[r2SCAN] monoclinic Cu2Al2Te3Se [C2]: atomic volume = 25.9 Å³ per atom
[r2SCAN] Mg6ZnO7 [R-3m], at 8 GPa: dilatation ΔV/V = -4.134 %
[r2SCAN] Na2InSbI3Br3 [P1]: ρ_calc = 3.978 g cm⁻³, mean nearest-neighbour (NN) spacing = 2.937 angstrom, lattice parameter along the a axis = 7.684 angstrom, b = 7.704 angstrom, c lattice constant = 8.471 angstrom, mean bond length at the I site for 4-fold coordination = 3.218 angstrom
[r2SCAN] monoclinic BAl2N3 [Cc] (remark: without LO-TO splitting): highest phonon wavenumber at q = 0 (without LO–TO splitting) = 864 cm⁻¹
[LDA] zinc-blende mercury sulfide: formation energy from the elements = -0.28 eV atom⁻¹ [experiment: formation enthalpy = -53.6 kJ/mol (metacinnabar, 298.15 K)]
[PBEsol] tetragonal HfRhPdZn [I-4m2]: elastic-constant Debye temperature TD = 314.6 K
[PBEsol] tetragonal K2GeCl6 [I4/m]: formation energy from the elements = -1.44 eV atom⁻¹
[r2SCAN] monoclinic In2AsP [Cm]: atomic volume = 27.1 Å³ per atom
[MVS] LiNbO3-type magnesium titanate [R3c]: harmonic mean of the directional hole effective masses = 1.935 m_0
[PET-OMat-S (machine-learned potential)] In2Ni2Te [P-6m2]: atomic volume = 20.6 Å³ per atom
[SevenNet-l3i5 (machine-learned potential)] orthorhombic Sr4SeTe3 [Cmmm]: formation energy from the elements = -1.82 eV atom⁻¹
[r2SCAN0+SOC] rhombohedral antimony(III) telluride [R-3m]: calculated lowest direct band-gap energy E_dir = 0.514 eV
[HSE12s] tetragonal SrMgHfPt2 [I-4m2]: atomic volume = 22.6 Å³ per atom
[PBEsol] cubic Sc3BSn [Pm-3m]: vL (polycrystal) = 6.432 km s⁻¹, vt (polycrystal) = 4.029 km s⁻¹, elastic-constant Debye temperature TD = 490.6 K
[PBEsol] cubic AlB3N4 [P-43m], -0.5% strain applied along the [110] axis: atomic volume = 6.9 Å³ per atom
[PBEsol] In2Ga2AsP2Sb [P2], +2% biaxial strain in the (100) plane, other dimensions held: softest optical mode frequency at q = 0 (negative if unstable) = 55.14 cm⁻¹